Computed values

| Crystal | System | Functional | Remark | Segregation energy at the most favorable segregation site, referenced to the lowest-energy bulk Cu site (negative means segregation is favorable) [eV] |
|---|---|---|---|---|
| Al at the Σ3 (111)[1-10] symmetric tilt grain boundary (coherent twin) in fcc Cu | 1.51 solute atoms per nm² | RPBE | the same calculation in r2SCAN missed its lab check; the solute's site lies off the boundary plane | 0.00 |